Simulation summary

Compound	Space group	Case	Functional	Remark	Calculated gap between filled and empty levels [eV]
As₄Cd₂Ge	Pnma, no. 62	substitutional manganese on the germanium site, 1 in 4	BEEF-vdW	doubtful: the moment doesn't fit the electron count, so bands are partly filled on this k-mesh	0.000